First-principles data

formula; system; theory; remark; result
Mo(110) surface with a 1/2 ML (2×1) oxygen overlayer in threefold sites; "surface Mo atom (bonded to O and 10 Mo, and to S of the adsorbate; 1.1 Å below the adsorbate-free surface's top heavy atom) beside intact adsorbed HexSH, surface coverage 0.89 nm⁻²"; r2SCAN+rVV10; at best metastable, as a reacted form is lower; "bond length Mo-O 2.08 Å; shortest bond length Mo-Mo 2.64 Å; longest bond length Mo-Mo 3.20 Å; bond length Mo-S (to the adsorbate) 2.43 Å"
bare W(110); "Mo atom (in Cl3MoO; bonded to O and 3 Cl, and to 2 W of the surface) of the adsorbed product of the step MoOCl4 → MoOCl3* + Cl*, coverage 0.88 per nm²"; r2SCAN+rVV10; "not fully relaxed in its magnetic state; the product may have lower forms"; "bond length Mo-O 1.98 Å; shortest bond length Mo-Cl 2.52 Å; longest bond length Mo-Cl 2.56 Å; shortest bond length Mo-W (to the surface) 2.47 Å; longest bond length Mo-W (to the surface) 2.54 Å; height above the adsorbate-free surface's top heavy atom 2.0 Å"
H/Si(111) (1 ML, one H on each top Si); "Mo atom (in ClMoO2; bonded to 2 O and Cl, and to Si of the surface) of the adsorbed product of the step Si-H* + MoO2Cl2 → Si-MoO2Cl* + HCl, surface coverage 0.87 nm⁻²"; r2SCAN+rVV10; the product may have lower forms; "bond length Mo-O 1.69 Å; bond length Mo-Cl 2.26 Å; bond length Mo-Si (to the surface) 2.55 Å; height above the adsorbate-free surface's top heavy atom 2.5 Å"
clean Pt(111) surface; "Mo atom (in Cl2MoO; bonded to O and 2 Cl, and to 3 Pt of the surface) of the adsorbed product of the step MoO2Cl2 → MoOCl2* + O*, surface coverage 0.94 nm⁻²"; r2SCAN+rVV10; "the program warned about the relaxation's electronic state; the product may have lower forms"; "bond length Mo-O 1.66 Å; bond length Mo-Cl 2.28 Å; shortest bond length Mo-Pt (to the surface) 2.58 Å; longest bond length Mo-Pt (to the surface) 3.00 Å; height above the adsorbate-free surface's top heavy atom 2.3 Å"